Simulation summary

Crystal  Symmetry  System  Method  Remark  Result
Zr2Rh2SbAs  P-4m2  -  DFT-r2SCAN  -  bulk modulus B0 153 GPa
tetragonal LaPd4P2  No. 136  point defect As_{P}, 1 out of 8  DFT-HSE06  -  substitutional energy 0.19 eV
orthorhombic CsLi2Sb(100) surface  No. 59  9.5 Å thick layer  DFT-HSE06  -  electron affinity (EA) 2.00 eV
trigonal RuRh2Ga3  No. 164  -  DFT-HSE06  -  density of states N(E) averaged over approximately EF ± 0.4 eV 0.164 states/eV per atom
Y4Ru3Ni  -  (100) film, about 7 Å thick ({110} on the underlying cubic axes), with Pt for the outermost Ni  DFT-PBEsol  -  density of states N(E) averaged over approximately EF ± 0.2 eV 1.008 states/eV per atom
trigonal BaTiV2O8(10-10) surface  No. 164  14.3 Å thick layer  DFT-HSE06  -  electron affinity (EA) 4.84 eV
orthorhombic BaTiO3  No. 20  point defect Br_{O} (site 5 of 5), 1 out of 18  DFT-HSE06  doubtful: it includes the strain energy of another functional's geometry  substitutional energy 4.68 eV
trigonal SrGa2Si2(11-20) surface  No. 164  4.2 Å thick layer  DFT-PBEsol  -  VBM depth below vacuum 3.99 eV
hexagonal Ni2Sn3(0001) surface  No. 194  18.5 Å thick layer  DFT-r2SCAN  -  density of states N(E) averaged over approximately EF ± 0.2 eV 0.431 states/eV per atom
LaIrZn  P31m  Al substituting for Zn, 1 in 9  DFT-r2SCAN  -  lattice parameter a 7.303 Å; lattice constant c 4.071 Å; mean dopant-site bond length (CN = 12) 3.038 Å; change in average atomic volume 0.291 %
monoclinic Fe2Pt2Pd5(010) surface  No. 12  5.7 Å thick layer  HISS  doubtful: the cells may be in different spin or electronic states, so their differences needn't come from the stated change  total magnetic moment per atom 1.04 μ_B/atom
tetragonal Ca3Ni2O6  No. 139  -  DFT-r2SCAN  -  total magnetic moment per atom 0.18 μ_B/atom